According to HSE06, Ta5V (P4/mmm, No. 123) has a cell volume per atom of 17.4 A^3/atom.